First-principles data

The etch step *SH + *SH → *S + H2S(g) (H2S forming from SH and a neighbouring SH; once the site has reacted with 2 HBr) on bare zinc-blende ZnS(110) (1.22 nm² cell) was studied in transition-state theory on ωB97M-V//r2SCAN+rVV10 (remark: not checked against measurements; the initial surface may have a lower form), where its log10 of the rate constant for crossing the barrier (in s⁻¹) at 25 °C equals -5.5, its log10 of the rate constant for crossing the barrier (in s⁻¹) at 250 °C equals 2.6 and its log10 of the rate constant for crossing the barrier (in s⁻¹) at 600 °C equals 6.8.

The band of the C-C stretch of C bonded to three C and Mo (mixed with the bend of CH bonded to two C and three Mo; one mode per cell) at the reacting site after the step Pt(MeCp)Me3 → Pt(MeCp)Me2* + Me* on pristine Mo(110) slab (simulation cell of 1.1 nm²) was studied in rev-vdW-DF2 (remark: other bonds also changed, which the equation doesn't show; the product may have lower forms), where its average length of the stretching bonds equals 1.502 angstrom.

the reaction SiH2I2* → SiHI2* + H* on Si-terminated CoSi2(111) precovered with 3.4 acac per nm² (1.49 nm² cell, acac: acetylacetonate) was studied in rev-vdW-DF2 (remark: the layer has a lower arrangement that the search missed; the surface itself rearranges; counts from the reactant's rearranged layer; the top may be too high, as its layer is in a higher form than the reactant's), where its Si–H distance in the transition state, breaking bond equals 1.62 angstrom, its ν_imag of the transition state (magnitude, slab frozen) equals 239 cm⁻¹, its net adsorbate charge at the transition state from Bader analysis equals -0.27 e and its zero-point energy contribution to the forward activation barrier equals -0.08 eV.

the aqueous cleavage of the Si-O bond of SiF3-OSiH3 (a cluster model of SiO2) by F⁻ with NH4⁺ (3 further explicit waters, etchant at 1 mol/L, its parts already together, associative path) was studied in r2SCAN-D4/SMD//B3LYP-D4 (remark: this method missed its lab check), where its free energy of activation ΔG_act (25 °C, max. rise from reactants or any prior minimum) equals 24.9 kJ mol⁻¹ and its log10 of the per-bond transition state theory rate in s⁻¹ at 25 °C with 1 M preformed etchant complex equals 8.4.